First-principles data

[binary-encounter-Bethe (BEB) theory on G0W0 levels//ωB97X-D3(BJ)] gaseous RuH(CO)4, name: tetracarbonylhydridoruthenium (remark: not checked against measurements): total electron-impact ionization cross section at the peak = 17.9 Å², electron kinetic energy at the ionisation cross-section peak (E_peak) = 88 eV
[r2SCAN on HSE06 geometries] monoclinic HfO2 (P21/c), Lu on Hf's site next to W on Hf's site, charge -1, spin 1, about C1 symmetry, nucleus: Hf with 7 O at 2.05 to 2.25 Å, 3.41 Å from the atom with the most spin (remark: hardly checked against measurements for such a metal; the isotropic part lacks core polarization): isotropic component of the ¹⁷⁷Hf hyperfine tensor = 8.02 MHz, ¹⁷⁷Hf dipolar HFC A_dip (A∥ = A_iso + 2A_dip) = -0.23 MHz
[ωB97M-V//ωB97X-D3(BJ)] gaseous Hf(OMe)4(NMe3), name: tetramethoxo(trimethylamine)hafnium: O 2p weight in the hole orbital created by vertical ionization = 79 %, H 1s weight in the hole orbital created by vertical ionization = 14 %, C 2p weight in the hole orbital created by vertical ionization = 6 %, r.m.s. radius of the orbital that loses an electron on vertical ionisation = 2.4 Å
[PBEsol] isolated Co atom on Rh(111) precovered with 1/4 monolayer of Cl (remark: not checked against measurements; the added element's arrangement is assumed): lowest hopping diffusion barrier = 0.358 eV
[RPBE] Si dangling bond back-bonded to two O atoms and one Si atom near the SiO2/Si0.75Ge0.25(110) interface (Si0.75Ge0.25 strained to Si), 1.4 Å into the amorphous SiO2 from interface 1, total charge 0, reaction: Si-F + H2O → Si-OH + HF (remark: one path at one site in one model; an end point may not be fully relaxed; not checked against measurements): E_final − [E(isolated neutral passivated site) + E(H2O, gas)] = 0.79 eV
[r²SCAN] In-Zn-O in the amorphous phase (In:Zn at. ratio 5:1), In atom (bonded to 6 O; 3.83 Å from the defect) at interstitial H (charge -1; as H on metal; nearest metals In at 1.9 Å, In at 2.0 Å, Zn at 2.7 Å, In at 3.2 Å and In at 3.4 Å) (remark: not checked against measurements; a learned potential made the glass; usually not the lowest form at this charge; without the cell's charged background, about 0.2 eV higher per unit of positive charge; with the core hole its sign may differ): initial-state indium 1s core-electron binding energy minus its mean value in the film without defects = -0.42 eV, ΔEB(In 1s, initial state) with respect to the same site in the defect-free cell = -0.15 eV
[PBEsol ΔSCF on r2SCAN+rVV10 geometries] bare (010) face of beta-Ga2O3, C atom (in C2H5Zn; bonded to 3 H and C) of reacted ZnEt2 (split into C2H5Zn (on Ga and O) and C2H5 (on Ga)), surface coverage 0.73 nm⁻² (remark: its lab check passed, but had no case like this; the surface is metastable, as it has a lower form; other products may be lower): C 1s binding energy (referenced to the vacuum level of the adsorbate-free surface, calibrated to one measured line) = 290.55 eV
[r2SCAN+rVV10] MnCl2 (10-14) surface, reaction MnH* + Cl* + H2(g) → MnH2* + HCl(g) at a top Mn atom (originally bonded to 5 Cl), lateral cell area of 1.58 nm² (remark: not checked against measurements; a state may be metastable): reaction energy of the ligand uptake step = 2.05 eV